Q: What does PBEsol give for a neutral hydrogen interstitial defect in YSeF (yttrium fluoroselenide) [Pnma, orthorhombic] (24-atom cell, from the pure elements)?
A: The defect formation enthalpy ΔHf is 1.79 eV.

Task: estimate the r2SCAN result for a neutral C-on-Ge antisite (site 4 of 4) in SnGe7C2 [I-4m2] (50-atom cell).
Answer: average outward breathing displacement of the defect's nearest neighbours -0.921 angstrom and largest displacement of a host atom 1.304 angstrom

Q: What does TASK give for the (001) surface plane of ullmannite-type IrBiTe (13.0 Å film)?
A: The E_vac − E_CBM is 4.11 eV.

Task: estimate the GLLB-SC result for Mo4Se3Te5 [Cm].
Answer: direction-averaged hole mass mh (harmonic mean) 1.750 mₑ

Task: estimate the LDA result for germanium replacing oxygen in NiO (nickel oxide) [R-3m, rhombohedral] (1 in 32).
Answer: total spin moment per cell 0.000 μ_B and highest spin magnetic moment among all atomic sites 1.243 μ_B

Task: estimate the SCAN result for Nb2MoSiGe [Pmc21] (remark: doubtful: it includes the strain energy of another functional's geometry).
Answer: formation energy per atom -0.46 eV/atom

Q: What does MS0 give for In2PbMnCl6 [R-3, rhombohedral]?
A: The highest spin magnetic moment among all atomic sites is 4.529 μ_B.

Q: What does rVV10 give for iron replacing platinum (site 2 of 2) in SnPt4S10 [P-1, triclinic] (1 in 8) (remark: doubtful: the moment doesn't fit the electron count, so bands are partly filled on this k-mesh)?
A: The total spin moment per cell is 1.882 μ_B and the highest spin magnetic moment among all atomic sites is 1.594 μ_B.

Q: What does r2SCAN give for the (100) surface plane of La2Ru2Ga2C [C2/m, monoclinic] (12.9 Å film)?
A: The avg. NN distance rNN is 2.290 angstrom, the slab thickness between the outermost nuclei is 11.65 angstrom and the shortest nearest-neighbor distance is 1.814 angstrom.

Q: What does revM06 give for orthorhombic zinc germanium nitride [Pna2_1, orthorhombic]?
A: The computed widest gap in the density of states around EF is 5.332 eV and the computed highest occupied to lowest unoccupied eigenvalue gap is 5.332 eV.
When ZnGeN2 (Pna21) is measured, the band gap is 3.4 eV (vapor-liquid-solid grown, photoluminescence).

Q: What does SevenNet-l3i5 (machine-learned potential) give for ordered Zn2.5Cd0.5BPO7 [P1, triclinic]?
A: The mixing enthalpy with respect to Cm Zn3BPO7 and Cm Cd3BPO7 is -1.010 meV/atom.

Q: What does PBEsol give for iridium replacing cobalt (13-fold site) in Ti3Co2 [P4/mmm, tetragonal] (1 in 16)?
A: The unit cell dimension a is 2.953 angstrom, the unit-cell edge length c is 15.51 angstrom, the average bond length at the dopant site (13 nearest neighbors) is 2.739 angstrom and the change in cell volume per atom is 0.883 %.

Q: What does PET-OMAD-S (machine-learned potential) give for a neutral phosphorus-site vacancy (site 1 of 4) in InGa2P2As [P3m1, trigonal] (36-atom cell, from the pure elements)?
A: The defect formation enthalpy ΔHf is 3.10 eV.

Q: What does r2SCAN give for tin replacing titanium in Ba3Ti2O6 [I4/mmm, tetragonal] (1 in 6) (remark: doubtful: the average over energy may be far from the value at the Fermi level itself, and can even change the other way)?
A: The DOS within ~0.4 eV of EF is 0.342 states/eV per atom.

Task: estimate the HSE06 result for Cs4SrCaMg2Bi4 [I-42m].
Answer: direction-averaged hole mass mh (harmonic mean) 0.709 mₑ and mixing enthalpy with respect to P-4m2 Cs2SrMgBi2 and P-4m2 Cs2CaMgBi2 0.718 meV/atom

Task: estimate the r2SCAN result for the (10-10) surface plane of Y3PdAl5 [P-62m, hexagonal] (12.1 Å film).
Answer: surface energy 1.50 J/m2

Q: What does PET-OMat-S (machine-learned potential) give for Zr3N2 [R3m, rhombohedral]?
A: The lowest ω_opt(Γ) (< 0 if imaginary) is 96.10 cm^-1.

Q: What does r2SCAN give for Y2AuAg3 [P4mm, tetragonal]?
A: The volume per atom is 21.1 Å³/atom.

Q: What does PBEsol give for La2YIn3SeS5 [Cm]?
A: The volume per atom is 27.0 Å³/atom.

Q: What does r2SCAN give for the neutral oxygen self-interstitial in Ba2ScTaO6 [P4/mmm, tetragonal] (40-atom cell)?
A: The largest displacement of a host atom is 0.702 angstrom.

Q: What does rev-vdW-DF2 give for the (100) surface of SrIn2Bi [Pmmn] (9.7 Å film)?
A: The E_vac − EF is 3.68 eV.

Task: estimate the HSE06 result for a neutral germanium-on-arsenic antisite defect in Hf6GeAs2 [P31m, trigonal] (27-atom cell).
Answer: DOS within ~0.4 eV of EF 0.241 states/eV per atom

Q: What does EAM (force field) give for CoPd2Pt [R3m, rhombohedral]?
A: The volume per atom is 13.9 Å³/atom.

Task: estimate the PBEsol result for Cr2HfVN4 [R3m, rhombohedral] (remark: doubtful).
Answer: bulk modulus B0 263 GPa

Q: What does HSEsol give for a slab model of the (110) surface of LaCN2F (about 13 Å thick (on the ordered crystal's own axes), with H for the outermost F)?
A: The computed Eg^dir is 3.970 eV.

Q: What does MACE-MPA-0 (machine-learned potential) give for As substituting for S in Ag2HgSnS2Se2 [C2] (1 in 8)?
A: The substitution energy is 0.79 eV.

Task: estimate the PBEsol result for the (100) surface plane of Rb2AgVSe4 [Fddd, orthorhombic] (5.9 Å film).
Answer: E_vac − E_CBM 3.78 eV

Task: estimate the vdW-DF2 result for Ca3PBrCl2 [P4/mmm].
Answer: Hill-averaged shear modulus GH 26.23 GPa, Young's modulus E in the Hill approximation 64.60 GPa, max. Γ phonon freq. (computed cell) 264.3 cm^-1, mixing enthalpy with respect to Pm-3m Ca3PBr3 and Pm-3m Ca3PCl3 4.168 meV/atom, polycrystalline Poisson's ratio ν (Hill average) 0.232 and longitudinal wave speed cL in a polycrystal 5.466 km s⁻¹

Task: estimate the PBEsol result for CaMgLa2 [P4mm].
Answer: lowest ω_opt(Γ) (< 0 if imaginary) 64.42 cm^-1

Task: estimate the HSE12s result for FePd8Cu2 [C2/m, monoclinic] (remark: doubtful: the cells may be in different spin or electronic states, so their differences needn't come from the stated change).
Answer: DOS within ~0.4 eV of EF 0.354 states/eV per atom, spin polarisation of the electronic states near the Fermi level -49.41 % and highest spin magnetic moment among all atomic sites 4.066 μ_B

Q: What does rVV10 give for a neutral platinum-site vacancy in Pt2Pd5Al [Pbam, orthorhombic] (32-atom cell)?
A: The DOS within ~0.4 eV of EF is 1.033 states/eV per atom.

Q: What does r2SCAN give for Cd2HgS2Te [Imm2, orthorhombic]?
A: The effective mass of electrons is 0.08 mₑ.